BiFeO3 [P4mm] by r2SCAN+U shifted to the HSE06 gap → threshold energy for direct absorption of 1 per micrometer 3.48 eV, computed absorption edge offset above E$_g$ 0.74 eV, threshold energy for direct absorption of 10 per micrometer 3.92 eV, direct-transition absorption coefficient α(589 nm) 0.00 per μm, ideal solar conversion efficiency of a 0.5 micron thick PV cell without phonon-assisted absorption 1.1 %
K$_2$TlCdCl$_5$ [Immm, No. 71] by r2SCAN+rVV10 shifted to the HSE06 gap → threshold energy for direct absorption of 1 per micrometer 5.20 eV, computed absorption edge offset above E$_g$ 0.02 eV, threshold energy for direct absorption of 10 per micrometer 6.01 eV, direct-transition absorption coefficient α(589 nm) 0.00 per μm, ideal solar conversion efficiency of a 0.5 micron thick PV cell without phonon-assisted absorption 0.0 %
Nd2AlVO6 [P21/c] by r2SCAN+U shifted to the HSE06 gap (remark: 4f levels left out) → threshold energy for direct absorption of 1 per micrometer 3.24 eV, computed absorption edge offset above E$_g$ 0.29 eV, threshold energy for direct absorption of 10 per micrometer 5.33 eV, direct-transition absorption coefficient α(589 nm) 0.00 per μm, ideal solar conversion efficiency of a 0.5 micron thick PV cell without phonon-assisted absorption 1.5 %
Ac$_2$CoSnO$_6$ [C2/m, No. 12] by r2SCAN+U shifted to the HSE06 gap → threshold energy for direct absorption of 1 per micrometer 4.39 eV, computed absorption edge offset above E$_g$ 0.49 eV, threshold energy for direct absorption of 10 per micrometer 5.44 eV, direct-transition absorption coefficient α(589 nm) 0.00 per μm, ideal solar conversion efficiency of a 0.5 micron thick PV cell without phonon-assisted absorption 0.0 %
Mg$_2$V$_2$O$_7$ [P$\bar{1}$, No. 2] by r2SCAN shifted to the HSE06 gap → threshold energy for direct absorption of 1 per micrometer 4.39 eV, computed absorption edge offset above E$_g$ 0.07 eV, threshold energy for direct absorption of 10 per micrometer 4.50 eV, direct-transition absorption coefficient α(589 nm) 0.00 per μm, ideal solar conversion efficiency of a 0.5 micron thick PV cell without phonon-assisted absorption 0.0 %
SnCl$_2$·2H$_2$O [P2$_1$/c, No. 14] by r2SCAN+rVV10 shifted to the HSE06 gap → threshold energy for direct absorption of 1 per micrometer 4.87 eV, computed absorption edge offset above E$_g$ 0.10 eV, threshold energy for direct absorption of 10 per micrometer 4.88 eV, direct-transition absorption coefficient α(589 nm) 0.00 per μm, ideal solar conversion efficiency of a 0.5 micron thick PV cell without phonon-assisted absorption 0.0 %
Ba$_2$SrF$_6$ [Immm, No. 71] by r2SCAN shifted to the HSE06 gap → threshold energy for direct absorption of 1 per micrometer 8.90 eV, computed absorption edge offset above E$_g$ 0.16 eV, threshold energy for direct absorption of 10 per micrometer 9.53 eV, direct-transition absorption coefficient α(589 nm) 0.00 per μm, ideal solar conversion efficiency of a 0.5 micron thick PV cell without phonon-assisted absorption 0.0 %
BaH$_2$P$_2$O$_6$·2H$_2$O [C222$_1$, No. 20] by r2SCAN shifted to the HSE06 gap → threshold energy for direct absorption of 1 per micrometer 7.40 eV, computed absorption edge offset above E$_g$ 0.37 eV, threshold energy for direct absorption of 10 per micrometer 7.53 eV, direct-transition absorption coefficient α(589 nm) 0.00 per μm, ideal solar conversion efficiency of a 0.5 micron thick PV cell without phonon-assisted absorption 0.0 %
CsP$_4$H$_7$ [P1, No. 1] by r2SCAN shifted to the HSE06 gap → threshold energy for direct absorption of 1 per micrometer 3.01 eV, computed absorption edge offset above E$_g$ 0.21 eV, threshold energy for direct absorption of 10 per micrometer 3.48 eV, direct-transition absorption coefficient α(589 nm) 0.00 per μm, ideal solar conversion efficiency of a 0.5 micron thick PV cell without phonon-assisted absorption 4.0 %
C2H12N6O6S2Zn [Fdd2] by r2SCAN+rVV10 shifted to the HSE06 gap → threshold energy for direct absorption of 1 per micrometer 6.43 eV, computed absorption edge offset above E$_g$ 0.11 eV, threshold energy for direct absorption of 10 per micrometer 6.56 eV, direct-transition absorption coefficient α(589 nm) 0.00 per μm, ideal solar conversion efficiency of a 0.5 micron thick PV cell without phonon-assisted absorption 0.0 %
Li$_6$Co$_2$OF$_{11}$ [P1, No. 1] by r2SCAN+U shifted to the HSE06 gap → threshold energy for direct absorption of 1 per micrometer 3.21 eV, computed absorption edge offset above E$_g$ 0.09 eV, threshold energy for direct absorption of 10 per micrometer 3.85 eV, direct-transition absorption coefficient α(589 nm) 0.00 per μm, ideal solar conversion efficiency of a 0.5 micron thick PV cell without phonon-assisted absorption 1.8 %
KPt$_3$AlO$_8$ [Cm, No. 8] by r2SCAN shifted to the HSE06 gap → threshold energy for direct absorption of 1 per micrometer 3.09 eV, computed absorption edge offset above E$_g$ 0.10 eV, threshold energy for direct absorption of 10 per micrometer 3.58 eV, direct-transition absorption coefficient α(589 nm) 0.00 per μm, ideal solar conversion efficiency of a 0.5 micron thick PV cell without phonon-assisted absorption 3.4 %
C13H14O3 [P-1] by r2SCAN+rVV10 shifted to the HSE06 gap → threshold energy for direct absorption of 1 per micrometer 4.17 eV, computed absorption edge offset above E$_g$ 0.04 eV, threshold energy for direct absorption of 10 per micrometer 4.38 eV, direct-transition absorption coefficient α(589 nm) 0.00 per μm, ideal solar conversion efficiency of a 0.5 micron thick PV cell without phonon-assisted absorption 0.0 %
Cu2PdF8 [C2/m] by r2SCAN+rVV10 shifted to the HSE06 gap → threshold energy for direct absorption of 1 per micrometer 2.99 eV, computed absorption edge offset above E$_g$ 0.03 eV, threshold energy for direct absorption of 10 per micrometer 3.04 eV, direct-transition absorption coefficient α(589 nm) 0.00 per μm, ideal solar conversion efficiency of a 0.5 micron thick PV cell without phonon-assisted absorption 4.6 %
RbPu$_2$Br$_7$ [Cmmm, No. 65] by r2SCAN+rVV10 shifted to the HSE06 gap → threshold energy for direct absorption of 1 per micrometer 3.11 eV, computed absorption edge offset above E$_g$ 0.11 eV, threshold energy for direct absorption of 10 per micrometer 4.45 eV, direct-transition absorption coefficient α(589 nm) 0.00 per μm, ideal solar conversion efficiency of a 0.5 micron thick PV cell without phonon-assisted absorption 2.7 %
RbCaUBr$_6$ [P$\bar{3}$1c, No. 163] by r2SCAN+U shifted to the HSE06 gap → threshold energy for direct absorption of 1 per micrometer 3.31 eV, computed absorption edge offset above E$_g$ 0.01 eV, threshold energy for direct absorption of 10 per micrometer 3.61 eV, direct-transition absorption coefficient α(589 nm) 0.00 per μm, ideal solar conversion efficiency of a 0.5 micron thick PV cell without phonon-assisted absorption 1.9 %
SrTe2O6 [P312] by r2SCAN shifted to the HSE06 gap → threshold energy for direct absorption of 1 per micrometer 3.76 eV, computed absorption edge offset above E$_g$ 0.49 eV, threshold energy for direct absorption of 10 per micrometer 3.81 eV, direct-transition absorption coefficient α(589 nm) 0.00 per μm, ideal solar conversion efficiency of a 0.5 micron thick PV cell without phonon-assisted absorption 0.3 %
C7H4O2SZn [C2/c] by r2SCAN+rVV10 shifted to the HSE06 gap → threshold energy for direct absorption of 1 per micrometer 3.75 eV, computed absorption edge offset above E$_g$ 0.04 eV, threshold energy for direct absorption of 10 per micrometer 4.12 eV, direct-transition absorption coefficient α(589 nm) 0.00 per μm, ideal solar conversion efficiency of a 0.5 micron thick PV cell without phonon-assisted absorption 0.4 %
C$_5$H$_9$NO [P2$_1$/c, No. 14] by r2SCAN+rVV10 shifted to the HSE06 gap → threshold energy for direct absorption of 1 per micrometer 6.17 eV, computed absorption edge offset above E$_g$ 0.14 eV, threshold energy for direct absorption of 10 per micrometer 6.34 eV, direct-transition absorption coefficient α(589 nm) 0.00 per μm, ideal solar conversion efficiency of a 0.5 micron thick PV cell without phonon-assisted absorption 0.0 %
LiBrF$_4$ [I$\bar{4}$, No. 82] by r2SCAN shifted to the HSE06 gap → threshold energy for direct absorption of 1 per micrometer 5.78 eV, computed absorption edge offset above E$_g$ 0.60 eV, threshold energy for direct absorption of 10 per micrometer 6.74 eV, direct-transition absorption coefficient α(589 nm) 0.00 per μm, ideal solar conversion efficiency of a 0.5 micron thick PV cell without phonon-assisted absorption 0.0 %
Ge(SeO$_3$)$_2$ [P2$_1$/c, No. 14] by r2SCAN shifted to the HSE06 gap → threshold energy for direct absorption of 1 per micrometer 5.89 eV, computed absorption edge offset above E$_g$ 0.06 eV, threshold energy for direct absorption of 10 per micrometer 6.28 eV, direct-transition absorption coefficient α(589 nm) 0.00 per μm, ideal solar conversion efficiency of a 0.5 micron thick PV cell without phonon-assisted absorption 0.0 %
Na$_2$SrI$_2$Br$_2$ [C2/m, No. 12] by r2SCAN+rVV10 shifted to the HSE06 gap → threshold energy for direct absorption of 1 per micrometer 4.48 eV, computed absorption edge offset above E$_g$ 0.22 eV, threshold energy for direct absorption of 10 per micrometer 5.53 eV, direct-transition absorption coefficient α(589 nm) 0.00 per μm, ideal solar conversion efficiency of a 0.5 micron thick PV cell without phonon-assisted absorption 0.0 %
Na5AmO6 [C2/m] by r2SCAN shifted to the HSE06 gap → threshold energy for direct absorption of 1 per micrometer 3.93 eV, computed absorption edge offset above E$_g$ 0.20 eV, threshold energy for direct absorption of 10 per micrometer 4.84 eV, direct-transition absorption coefficient α(589 nm) 0.00 per μm, ideal solar conversion efficiency of a 0.5 micron thick PV cell without phonon-assisted absorption 0.1 %
KFe(SO$_4$)$_2$ [C2/m, No. 12] by r2SCAN+U shifted to the HSE06 gap → threshold energy for direct absorption of 1 per micrometer 3.79 eV, computed absorption edge offset above E$_g$ 0.12 eV, threshold energy for direct absorption of 10 per micrometer 3.93 eV, direct-transition absorption coefficient α(589 nm) 0.00 per μm, ideal solar conversion efficiency of a 0.5 micron thick PV cell without phonon-assisted absorption 0.4 %
EuGaTeO$_6$ [P$\bar{3}$1c, No. 163] by r2SCAN shifted to the HSE06 gap → threshold energy for direct absorption of 1 per micrometer 3.32 eV, computed absorption edge offset above E$_g$ 0.04 eV, threshold energy for direct absorption of 10 per micrometer 3.43 eV, direct-transition absorption coefficient α(589 nm) 0.00 per μm, ideal solar conversion efficiency of a 0.5 micron thick PV cell without phonon-assisted absorption 2.1 %
SrBi$_2$B$_4$O$_{10}$ [P$\bar{1}$, No. 2] by r2SCAN shifted to the HSE06 gap → threshold energy for direct absorption of 1 per micrometer 4.98 eV, computed absorption edge offset above E$_g$ 0.00 eV, threshold energy for direct absorption of 10 per micrometer 5.07 eV, direct-transition absorption coefficient α(589 nm) 0.00 per μm, ideal solar conversion efficiency of a 0.5 micron thick PV cell without phonon-assisted absorption 0.0 %
C$_{11}$H$_{12}$N$_2$O$_4$S [P$\bar{1}$, No. 2] by r2SCAN+rVV10 shifted to the HSE06 gap → threshold energy for direct absorption of 1 per micrometer 3.90 eV, computed absorption edge offset above E$_g$ 0.07 eV, threshold energy for direct absorption of 10 per micrometer 4.13 eV, direct-transition absorption coefficient α(589 nm) 0.00 per μm, ideal solar conversion efficiency of a 0.5 micron thick PV cell without phonon-assisted absorption 0.1 %
C$_{12}$H$_{14}$N$_2$OS [P$\bar{1}$, No. 2] by r2SCAN+rVV10 shifted to the HSE06 gap → threshold energy for direct absorption of 1 per micrometer 4.20 eV, computed absorption edge offset above E$_g$ 0.05 eV, threshold energy for direct absorption of 10 per micrometer 4.23 eV, direct-transition absorption coefficient α(589 nm) 0.00 per μm, ideal solar conversion efficiency of a 0.5 micron thick PV cell without phonon-assisted absorption 0.0 %
CdZnTiO$_4$ [Cmcm, No. 63] by r2SCAN shifted to the HSE06 gap → threshold energy for direct absorption of 1 per micrometer 4.82 eV, computed absorption edge offset above E$_g$ 0.66 eV, threshold energy for direct absorption of 10 per micrometer 5.48 eV, direct-transition absorption coefficient α(589 nm) 0.00 per μm, ideal solar conversion efficiency of a 0.5 micron thick PV cell without phonon-assisted absorption 0.0 %
Rb$_3$PrAc$_2$S$_6$ [C2/m, No. 12] by r2SCAN+rVV10 shifted to the HSE06 gap (remark: 4f levels left out) → threshold energy for direct absorption of 1 per micrometer 3.68 eV, computed absorption edge offset above E$_g$ 0.18 eV, threshold energy for direct absorption of 10 per micrometer 3.84 eV, direct-transition absorption coefficient α(589 nm) 0.00 per μm, ideal solar conversion efficiency of a 0.5 micron thick PV cell without phonon-assisted absorption 0.7 %
Nd$_2$CuO$_4$ [Cmce, No. 64] by r2SCAN shifted to the HSE06 gap (remark: 4f levels left out) → threshold energy for direct absorption of 1 per micrometer 3.53 eV, computed absorption edge offset above E$_g$ 0.21 eV, threshold energy for direct absorption of 10 per micrometer 3.64 eV, direct-transition absorption coefficient α(589 nm) 0.00 per μm, ideal solar conversion efficiency of a 0.5 micron thick PV cell without phonon-assisted absorption 1.0 %
C$_2$H$_5$IN$_6$PbS [P2$_1$/c, No. 14] by r2SCAN shifted to the HSE06 gap + spin-orbit coupling → threshold energy for direct absorption of 1 per micrometer 3.52 eV, computed absorption edge offset above E$_g$ 0.04 eV, threshold energy for direct absorption of 10 per micrometer 3.66 eV, direct-transition absorption coefficient α(589 nm) 0.00 per μm, ideal solar conversion efficiency of a 0.5 micron thick PV cell without phonon-assisted absorption 1.1 %